Calculated properties

Formula & System & Theory & Remark & Segregation energy at the most stable site, relative to the most stable site in bulk Cu (negative = bound) [eV] \\
\hline
Ru at the Σ7(321)[-111] symmetric tilt GB in fcc Cu & GB solute coverage = 1.05 atoms nm⁻² & r²SCAN & this method missed its lab check & -0.15 \\